DFT results

At the DFT (PBEsol) level, stannite SnCoCu₂Se₄ shows a density of states within about 0.2 eV of the Fermi level of 0.506 states/eV per atom, a spin polarisation near the Fermi level of -38.28 % and a largest spin moment on one atom of 1.763 μB.

At the DFT (PBE) level, intermetallic TiNb₃Li₄ (space group Im3̄m) (-1% (111) biaxial strain) shows a density of states within about 0.2 eV of the Fermi level of 0.522 states/eV per atom.

At the DFT (PBEsol) level, Ca3In3CdPb (space group R-3m) shows a density of states within about 0.2 eV of the Fermi level of 0.578 states/eV per atom.

At the DFT (PBE) level, CoAl (space group R-3m) (+1% biaxial strain in the (0001) plane, other dimensions held) (remark: doubtful) shows a density of states within about 0.2 eV of the Fermi level of 0.856 states/eV per atom.

According to DFT (PBEsol), TiNiSi₄ (titanium nickel silicide) (space group R3̄m) (-4.5% axial strain along [11̄00] at fixed cross-section) has a density of states within about 0.2 eV of the Fermi level of 0.326 states/eV per atom and a uniaxial stress, positive in tension of -11.13 GPa.

According to DFT (PBE), Ta2Se5 (space group C2/m) (remark: doubtful) has a density of states within about 0.2 eV of the Fermi level of 0.129 states/eV per atom.

According to r2SCAN meta-GGA, intermetallic MgCd₂ (space group Fd3̄m) (lattice parameters set to MgZn₂ values) has a density of states within about 0.2 eV of the Fermi level of 0.181 states/eV per atom, a shear modulus (Hill average) of 93.46 GPa, a Young's modulus (Hill average) of 247.0 GPa, an elastic constant C11 of 313.9 GPa, an elastic constant C12 of 188.7 GPa and an elastic constant C44 of 122.2 GPa.

At the DFT (PBE) level, TaVN₂ (tantalum vanadium nitride) (space group Pmm2) (remark: doubtful) shows a density of states within about 0.2 eV of the Fermi level of 0.093 states/eV per atom.

At the DFT (PBEsol) level, FeGa₂Te₄ (iron gallium telluride) (space group P4̄2m) (+3% (001) biaxial strain) (remark: not the ground state) shows a density of states within about 0.2 eV of the Fermi level of 0.475 states/eV per atom, a spin polarisation near the Fermi level of -64.73 %, a largest spin moment on one atom of 3.032 μB, an energy relative to the unstrained cell of 7.861 meV/atom and a mean in-plane stress, positive in tension of 1.397 GPa.

According to DFT (PBE), Hg₂PF (space group R3m) (at p = 6 GPa) has a density of states within about 0.2 eV of the Fermi level of 0.161 states/eV per atom.

According to WC, TaNbC2 (space group P-6m2) (+1.5% biaxial strain in the (0001) plane, other dimensions held) has a density of states within about 0.2 eV of the Fermi level of 0.862 states/eV per atom, an energy relative to the unstrained cell of 9.800 meV/atom and a mean in-plane stress, positive in tension of 9.652 GPa.

According to revTPSS, antiperovskite Sc3InN (space group Pm-3m) has a density of states within about 0.2 eV of the Fermi level of 0.442 states/eV per atom.